{"compound": "NbOCl2Br", "space_group": "C2/m", "system": "at 2 GPa", "method": "r2SCAN+D3(BJ)", "calculated minimum direct band gap [eV]": 2.457}